Calculated properties

Q: What does DFT (r2SCAN) give for Sr2RuRh3Si4 in No. 115?
A: The mean Bader basin volume (Sr) is 17.3 Å³, the mean Bader basin volume (Ru) is 20.3 Å³, the mean Bader basin volume (Rh) is 20.3 Å³ and the mean Bader basin volume (Si) is 16.3 Å³.

Task: estimate the DFT (r2SCAN) result for Ag4AuZn8 in Pmm2.
Answer: mean Bader basin volume (Ag) 17.8 Å³, mean Bader basin volume (Au) 20.8 Å³ and mean Bader basin volume (Zn) 13.8 Å³

Q: What does r2SCAN+rVV10 give for CsY10C4I18 in P-1?
A: The mean Bader basin volume (Cs) is 42.3 Å³, the mean Bader basin volume (Y) is 15.9 Å³, the mean Bader basin volume (C) is 16.3 Å³ and the mean Bader basin volume (I) is 47.0 Å³.

Task: estimate the r2SCAN+rVV10 result for RbBeAs in No. 12.
Answer: mean Bader basin volume (Rb) 28.8 Å³, mean Bader basin volume (Be) 3.2 Å³ and mean Bader basin volume (As) 46.0 Å³

Q: What does DFT (r2SCAN) give for Ti6FeGe2 in No. 189?
A: The mean Bader basin volume (Ti) is 12.2 Å³, the mean Bader basin volume (Fe) is 20.8 Å³ and the mean Bader basin volume (Ge) is 23.4 Å³.

Task: estimate the DFT (r2SCAN) result for Hf10AgSb5 in No. 97.
Answer: mean Bader basin volume (Hf) 17.4 Å³, mean Bader basin volume (Ag) 22.7 Å³ and mean Bader basin volume (Sb) 28.4 Å³

Q: What does r2SCAN+rVV10 give for C2H2N8O3Pb in No. 15?
A: The mean Bader basin volume (Pb) is 20.7 Å³, the mean Bader basin volume (C) is 6.9 Å³, the mean Bader basin volume (O) is 14.3 Å³, the mean Bader basin volume (N) is 10.7 Å³ and the mean Bader basin volume (H) is 1.9 Å³.

Task: estimate the DFT (r2SCAN) result for Ti2CoRhBi2 in No. 6.
Answer: mean Bader basin volume (Ti) 11.6 Å³, mean Bader basin volume (Co) 16.5 Å³, mean Bader basin volume (Rh) 21.9 Å³ and mean Bader basin volume (Bi) 26.3 Å³

Task: estimate the DFT (r2SCAN) result for Li6Eu2P5 in No. 139.
Answer: mean Bader basin volume (Li) 3.5 Å³, mean Bader basin volume (Eu) 20.1 Å³ and mean Bader basin volume (P) 32.9 Å³

Q: What does DFT (r2SCAN) give for D03 Cu3Sb?
A: The mean Bader basin volume (Cu) is 12.7 Å³ and the mean Bader basin volume (Sb) is 20.7 Å³.

Task: estimate the r2SCAN+rVV10 result for CH6N2OS in P21/c.
Answer: mean Bader basin volume (C) 6.6 Å³, mean Bader basin volume (H) 2.7 Å³, mean Bader basin volume (O) 18.3 Å³, mean Bader basin volume (N) 16.1 Å³ and mean Bader basin volume (S) 28.9 Å³

Q: What does DFT (r2SCAN) give for La3YIn12 in No. 123?
A: The mean Bader basin volume (La) is 23.7 Å³, the mean Bader basin volume (Y) is 17.7 Å³ and the mean Bader basin volume (In) is 27.9 Å³.

Q: What does DFT (r2SCAN) give for Zr4CoPdAs2 in Pm?
A: The mean Bader basin volume (Zr) is 15.0 Å³, the mean Bader basin volume (Co) is 19.1 Å³, the mean Bader basin volume (Pd) is 23.0 Å³ and the mean Bader basin volume (As) is 22.7 Å³.

Q: What does r2SCAN+U give for K2TaWO6 in No. 225?
A: The mean Bader basin volume (K) is 15.2 Å³, the mean Bader basin volume (Ta) is 9.3 Å³, the mean Bader basin volume (W) is 9.3 Å³ and the mean Bader basin volume (O) is 12.6 Å³.

Task: estimate the DFT (r2SCAN) result for Pd12Cu6Bi in No. 148.
Answer: mean Bader basin volume (Pd) 15.6 Å³, mean Bader basin volume (Cu) 11.6 Å³ and mean Bader basin volume (Bi) 17.1 Å³

Q: What does r2SCAN+rVV10 give for PuH2Cl in No. 166?
A: The mean Bader basin volume (Pu) is 18.8 Å³, the mean Bader basin volume (H) is 7.0 Å³ and the mean Bader basin volume (Cl) is 28.5 Å³.

Task: estimate the DFT (r2SCAN) result for Ba2Sn6Bi in No. 164.
Answer: mean Bader basin volume (Ba) 29.9 Å³, mean Bader basin volume (Sn) 32.7 Å³ and mean Bader basin volume (Bi) 35.7 Å³

Q: What does DFT (r2SCAN) give for Sr6Ag3Ge5 in No. 8?
A: The mean Bader basin volume (Sr) is 21.0 Å³, the mean Bader basin volume (Ag) is 27.0 Å³ and the mean Bader basin volume (Ge) is 34.6 Å³.

Task: estimate the DFT (r2SCAN) result for NiPt3 in No. 12.
Answer: mean Bader basin volume (Ni) 10.2 Å³ and mean Bader basin volume (Pt) 15.8 Å³

Task: estimate the DFT (r2SCAN) result for NiSbSe in No. 198.
Answer: mean Bader basin volume (Ni) 12.7 Å³, mean Bader basin volume (Sb) 22.0 Å³ and mean Bader basin volume (Se) 22.1 Å³

Q: What does r2SCAN+rVV10 give for ordered NaI0.2Cl0.8 in No. 87?
A: The mean Bader basin volume (Na) is 9.4 Å³, the mean Bader basin volume (I) is 48.3 Å³ and the mean Bader basin volume (Cl) is 36.1 Å³.

Q: What does DFT (r2SCAN) give for TbNi10Si2 in P4/nmm?
A: The mean Bader basin volume (Tb) is 14.5 Å³, the mean Bader basin volume (Ni) is 11.6 Å³ and the mean Bader basin volume (Si) is 10.9 Å³.

Task: estimate the r2SCAN+rVV10 result for RbNaInI3 in No. 11.
Answer: mean Bader basin volume (Rb) 30.0 Å³, mean Bader basin volume (Na) 10.8 Å³, mean Bader basin volume (In) 31.8 Å³ and mean Bader basin volume (I) 57.2 Å³

Task: estimate the r2SCAN+rVV10 result for RbTlGeOSeS in No. 12.
Answer: mean Bader basin volume (Rb) 28.3 Å³, mean Bader basin volume (Tl) 31.2 Å³, mean Bader basin volume (Ge) 11.7 Å³, mean Bader basin volume (O) 17.2 Å³, mean Bader basin volume (Se) 37.1 Å³ and mean Bader basin volume (S) 33.4 Å³

Task: estimate the r2SCAN+rVV10 result for Rb2CeSnS4 in No. 10.
Answer: mean Bader basin volume (Rb) 28.0 Å³, mean Bader basin volume (Ce) 19.1 Å³, mean Bader basin volume (Sn) 22.4 Å³ and mean Bader basin volume (S) 32.4 Å³

Task: estimate the r2SCAN+rVV10 result for CsTe2Se in No. 2.
Answer: mean Bader basin volume (Cs) 40.1 Å³, mean Bader basin volume (Te) 41.2 Å³ and mean Bader basin volume (Se) 37.4 Å³

Task: estimate the DFT (r2SCAN) result for Ir7Zn5B3 in Pmma.
Answer: mean Bader basin volume (Ir) 16.8 Å³, mean Bader basin volume (Zn) 10.3 Å³ and mean Bader basin volume (B) 6.0 Å³

Task: estimate the r2SCAN+rVV10 result for C12H14N2O4SZn in No. 2.
Answer: mean Bader basin volume (N) 12.9 Å³, mean Bader basin volume (H) 5.8 Å³, mean Bader basin volume (Zn) 10.6 Å³, mean Bader basin volume (C) 9.8 Å³, mean Bader basin volume (O) 17.1 Å³ and mean Bader basin volume (S) 13.5 Å³

Q: What does r2SCAN+rVV10 give for ordered Ba3SiI1.5Br0.5 in No. 12?
A: The mean Bader basin volume (Ba) is 31.9 Å³, the mean Bader basin volume (Si) is 52.2 Å³, the mean Bader basin volume (I) is 55.7 Å³ and the mean Bader basin volume (Br) is 42.5 Å³.

Q: What does r2SCAN+rVV10 give for Rb2Ag2ZrSe3S in P1?
A: The mean Bader basin volume (Rb) is 28.8 Å³, the mean Bader basin volume (Ag) is 23.0 Å³, the mean Bader basin volume (Zr) is 14.6 Å³, the mean Bader basin volume (Se) is 36.3 Å³ and the mean Bader basin volume (S) is 32.4 Å³.

Task: estimate the r2SCAN+rVV10 result for Tl2CuMgCl5 in No. 36.
Answer: mean Bader basin volume (Tl) 29.2 Å³, mean Bader basin volume (Cu) 15.4 Å³, mean Bader basin volume (Mg) 5.7 Å³ and mean Bader basin volume (Cl) 28.9 Å³

Q: What does r2SCAN+rVV10 give for Y5Zn2Te2 in No. 64?
A: The mean Bader basin volume (Y) is 18.3 Å³, the mean Bader basin volume (Zn) is 31.9 Å³ and the mean Bader basin volume (Te) is 41.2 Å³.